vdW-DF-C09 gives a (10$\bar{1}$0)-oriented Y$_{3}$IrAg$_{2}$ surface in P$\bar{3}$m1, trigonal (4.3 Å thick) (remark: doubtful: it includes the strain energy of another functional's geometry) a surface energy σ of 1.63 J m⁻².
r²SCAN gives Hf2Pd2Cu2InGa in P-4m2 a density of states within about 0.4 eV of the Fermi energy of 0.359 states/eV per atom.
PBEsol gives Ag substituting for Pd (AgPd) (site 3 of 3) in Pd$_{5}$In$_{6}$ in C2/m, monoclinic (1 out of 15) a density of states within about 0.4 eV of the Fermi energy of 0.333 states/eV per atom.
HSE06 predicts that the (10-10) surface of 4H-SiC in P63mc (8.0 Å film, hydrogen-capped) has a calculated bandgap energy of 3.81 eV. In the lab, bulk SiC (4H, P63mc) shows a band gap of 3.3 eV.
rev-vdW-DF2 predicts that Pb2GeBr6 in P-31m has a Voigt–Reuss–Hill shear modulus of 7.39 GPa, a Young's modulus E in the Hill approximation of 19.24 GPa, a single-crystal elastic constant C11 of 34.73 GPa, a single-crystal elastic constant C12 of 12.34 GPa, a single-crystal elastic constant C13 of 10.09 GPa and a single-crystal elastic constant C33 of 19.03 GPa.
PBEsol predicts that the (100) surface of BaCuPS4 in I-4 (13.5 Å film) has an IP of 4.92 eV.
r²SCAN gives Cu substituting for Zn (CuZn) (site 2 of 2) in MgZn$_{3}$Te$_{4}$ in Amm2, orthorhombic (1 out of 12) a substitutional energy of 1.47 eV.
r²SCAN gives O substituting for N (ON) (site 8 of 8) in YScN$_{2}$ in R3m, rhombohedral (1 out of 24) an a-axis lattice constant of 3.323 Å, a c-axis length of 65.11 Å, an average nearest-neighbor distance at the 6-coordinate dopant site of 2.398 Å and a relative change in volume per atom of -0.244 %.